{"compound": "the reaction HF* → F* + H* on Rh(111) precovered with 11.9 F per nm²", "system": "1.01 nm² cell", "method": "harmonic transition-state theory on RPBE//rev-vdW-DF2", "remark": "an adsorbed state may be short-lived; the barrier may be too high, as the path starts above the reactants' lowest state; a lower path, on which other bonds change too, may exist; only an estimate, as no saddle converged", "log10(k_f/s⁻¹) at 200 °C": -16.3, "log10(k_f/s⁻¹) at 300 °C": -11.1, "log10(k_f/s⁻¹) at 400 °C": -7.4}
{"compound": "the reaction cyclo[CCHCHCHCH]* → CHCHCHCCH* on Co/Si-terminated CoSi2(110)", "method": "harmonic transition-state theory on rev-vdW-DF2", "remark": "this method missed its lab check on barriers; the saddle is mainly another motion than the bond's breaking", "log10(k_f/s⁻¹) at 200 °C": 1.6, "log10(k_f/s⁻¹) at 300 °C": 3.6, "log10(k_f/s⁻¹) at 400 °C": 5.0, "log10 of the reverse rate coefficient in s⁻¹ at 300 °C": -0.1}
{"compound": "reaction Mo((CH3)3CN)2(N(CH3)2)2* → Mo((CH3)3CN)2(CH3NCH2)(N(CH3)2)* + H* on Si-terminated tetragonal MoSi2(112) precovered with 3.6 I per nm²", "system": "periodic surface cell of 1.65 square nanometres", "method": "harmonic transition-state theory on r2SCAN+rVV10//rev-vdW-DF2", "remark": "the same calculation in rev-vdW-DF2 missed its lab check on clean surfaces' barriers; may be too fast, as any rise to the separated fragments isn't counted", "log10(k_f/s⁻¹) at 200 °C": -3.2, "log10(k_f/s⁻¹) at 300 °C": -0.3, "log10(k_f/s⁻¹) at 400 °C": 1.7}
{"compound": "H loss from adsorbed Si3H8 to give SiH3SiH2SiH2* and H* on the Ni/Si termination of NiSi(111) after preadsorption of 8.6 CO/nm²", "system": "periodic surface cell of 1.16 square nanometres", "method": "harmonic transition-state theory on optB88-vdW//rev-vdW-DF2", "remark": "the same calculation in rev-vdW-DF2 missed its lab check on clean surfaces' barriers; the surface itself rearranges; the layer rearranges into a higher form than its reference, and a lower one may exist; the saddle is mainly another motion than the bond's breaking", "log10(k_f/s⁻¹) at 200 °C": -0.2, "log10(k_f/s⁻¹) at 300 °C": 2.0, "log10(k_f/s⁻¹) at 400 °C": 3.5, "log10(k_rev/s⁻¹) at 300 °C, per site at unit coverages": -0.3, "log10(reaction probability per collision from the gas) at 300 °C, site blocking by the layer ignored": -9.6}
{"compound": "the reaction Ir(C2H4)2(acac)* → Ir(C2H4)2* + acac* on Ir(111) precovered with 23.0 B per nm²", "system": "1.61 nm² cell, acac: acetylacetonate", "method": "harmonic transition-state theory on r2SCAN+rVV10//rev-vdW-DF2", "remark": "the same calculation in rev-vdW-DF2 missed its lab check on clean surfaces' barriers; the layer has a lower arrangement that the search missed; the barrier may be too high, as the path starts above the reactants' lowest state; the search may have missed a lower arrangement of the layer; the saddle is mainly another motion than the bond's breaking; may be too fast, as any rise to the separated fragments isn't counted", "log10(k_f/s⁻¹) at 200 °C": 7.3, "log10(k_f/s⁻¹) at 300 °C": 8.5, "log10(k_f/s⁻¹) at 400 °C": 9.3, "base-10 logarithm of the reactive sticking coefficient at 300 °C": 0.0}
{"compound": "the reaction NH3* + I* → NH2* + HI* on Al/Cu-terminated η2-CuAl(001) (axes b < c < a)", "method": "harmonic transition-state theory on rev-vdW-DF2", "remark": "this method missed its lab check on barriers; a lower minimum lies just before the saddle", "log10 of the forward rate constant in site⁻¹ s⁻¹ at 200 °C and unit coverages": -5.4, "log10 of the forward rate constant in site⁻¹ s⁻¹ at 300 °C and unit coverages": -2.0, "log10 of the forward rate constant in site⁻¹ s⁻¹ at 400 °C and unit coverages": 0.4}
{"compound": "reaction Ru(C2H5)Cp(CO)2* → Ru(C2H5)(CO)2* + (Cp)* on Ru(0001) precovered with 3.1 C2H5 per nm²", "system": "periodic surface cell of 1.59 square nanometres", "method": "harmonic transition-state theory on rev-vdW-DF2", "remark": "this method missed its lab check on clean surfaces' barriers; the barrier may be too high, as the path starts above the reactants' lowest state; the path may rise further; only an estimate, as no saddle converged; may be too fast, as any rise to the separated fragments isn't counted", "log10(k_f/s⁻¹) at 200 °C": 5.9, "log10(k_f/s⁻¹) at 300 °C": 7.2, "log10(k_f/s⁻¹) at 400 °C": 8.2}
{"compound": "ZrF4* + AlH3* → AlH3F* + ZrF3* on the Al-terminated D023 ZrAl3(110) surface", "method": "harmonic transition-state theory on RPBE//rev-vdW-DF2", "log10 of the forward rate constant in site⁻¹ s⁻¹ at 200 °C and unit coverages": 0.3, "log10 of the forward rate constant in site⁻¹ s⁻¹ at 300 °C and unit coverages": 2.6, "log10 of the forward rate constant in site⁻¹ s⁻¹ at 400 °C and unit coverages": 4.2, "log10(k_rev/s⁻¹) at 300 °C, per site at unit coverages": 9.1}
{"compound": "Mo(PF3)6* → Mo(PF3)5* + PF3* on NH/Mo(110) (NH precoverage = 6.8 nm⁻²)", "system": "periodic surface cell of 1.75 square nanometres", "method": "harmonic transition-state theory on RPBE//rev-vdW-DF2", "remark": "only an estimate, as no saddle converged; may be too fast, as any rise to the separated fragments isn't counted; the reactant is unbound in this method, so this means little", "log10(k_f/s⁻¹) at 200 °C": -5.7, "log10(k_f/s⁻¹) at 300 °C": -2.5, "log10(k_f/s⁻¹) at 400 °C": -0.2}
{"compound": "reaction HfCp(NH)Cl* → Hf(NH)Cl* + (Cp)* on Hf/N-terminated HfN(100)", "method": "harmonic transition-state theory on RPBE//rev-vdW-DF2", "remark": "the barrier may be too low, as DFT didn't follow the whole path; a much lower path may exist; DFT didn't follow the whole path", "log10(k_f/s⁻¹) at 200 °C": -3.0, "log10(k_f/s⁻¹) at 300 °C": -0.2, "log10(k_f/s⁻¹) at 400 °C": 1.8, "log10(k_rev/s⁻¹) at 300 °C, per site at unit coverages": 4.2}
{"compound": "reaction SiH3N(CH3)2* → SiH2N(CH3)2* + H* on Si-terminated PtSi(011) (axes b < a < c) precovered with 3.8 N(CH3)2 per nm²", "system": "periodic surface cell of 1.58 square nanometres", "method": "harmonic transition-state theory on optB88-vdW//rev-vdW-DF2", "remark": "the same calculation in rev-vdW-DF2 missed its lab check on clean surfaces' barriers; may be too fast, as any rise to the separated fragments isn't counted", "log10(k_f/s⁻¹) at 200 °C": 9.3, "log10(k_f/s⁻¹) at 300 °C": 9.9, "log10(k_f/s⁻¹) at 400 °C": 10.3}
{"compound": "cleavage of CH3CH2CH2* into CH3CH2CH* and H* on the Al/Cu-terminated (101) surface of θ-phase CuAl2", "method": "harmonic transition-state theory on optB88-vdW//rev-vdW-DF2", "remark": "the same calculation in rev-vdW-DF2 missed its lab check on barriers", "log10(k_f/s⁻¹) at 200 °C": -0.3, "log10(k_f/s⁻¹) at 300 °C": 2.0, "log10(k_f/s⁻¹) at 400 °C": 3.6, "log10(k_rev/s⁻¹) at 300 °C, per site at unit coverages": 6.5}